Formula & Symmetry & Case & Theory & Result \\
\hline
rhombohedral WTi$_{4}$C$_{4}$N & R-3m, No. 166 & V$_{W}^{0}$ defect, calculated in a cell of 40 atoms & r2SCAN+SOC & density of states within about 0.4 eV of the Fermi level 0.253 states/eV per atom \\
tetragonal pentatitanium trisilicide & I4/mcm, No. 140 & V$_{Ti}^{0}$ defect (14-fold site), calculated in a cell of 32 atoms & HSE06 hybrid DFT & density of states within about 0.4 eV of the Fermi level 0.679 states/eV per atom \\
monoclinic In$_{4}$Cu & C2/m, No. 12 & V$_{Cu}^{0}$ defect, calculated in a cell of 30 atoms & DFT (PBEsol) & density of states within about 0.4 eV of the Fermi level 0.421 states/eV per atom \\
Ti2CAs & R-3m & V substituting for Ti, 1 in 14 & r2SCAN+rVV10 & density of states within about 0.4 eV of the Fermi level 0.550 states/eV per atom \\
monoclinic Zn$_{6}$Au$_{2}$Ca$_{3}$Sr & Pm, No. 6 & - & r2SCAN meta-GGA & density of states within about 0.4 eV of the Fermi level 0.534 states/eV per atom \\
HfTa3Si2 & Fmm2 & neutral C interstitial, 36-atom cell & OFR2 & density of states within about 0.4 eV of the Fermi level 0.516 states/eV per atom \\
Sc3CAs & Cmcm & neutral As interstitial, 30-atom cell & HSE06 hybrid DFT & density of states within about 0.4 eV of the Fermi level 0.454 states/eV per atom \\
monoclinic Ag$_{5}$Pt$_{7}$ & P2/m, No. 10 & - & r2SCAN+SOC & density of states within about 0.4 eV of the Fermi level 0.766 states/eV per atom \\
trigonal In$_{2}$AuNi$_{2}$ & P3m1, No. 156 & Pd$_{Au}$ defect (6-fold site), 1-in-6 replacement & HSE06 hybrid DFT & density of states within about 0.4 eV of the Fermi level 0.402 states/eV per atom \\
orthorhombic NiAg$_{4}$Fe$_{5}$ & Pmmm, No. 47 & - & DFT (PBEsol) & density of states within about 0.4 eV of the Fermi level 0.871 states/eV per atom; spin polarisation near the Fermi level -63.25 %; largest spin moment on one atom 2.823 μB \\
rhombohedral Al$_{2}$AsSb & R-3m, No. 166 & - & HSE06 hybrid DFT & density of states within about 0.4 eV of the Fermi level 0.279 states/eV per atom \\
Sn5Ge3Si4 & Pm & P substituting for Sn (site 5 of 5), 1 in 10 & DFT-LDA & density of states within about 0.4 eV of the Fermi level 0.177 states/eV per atom \\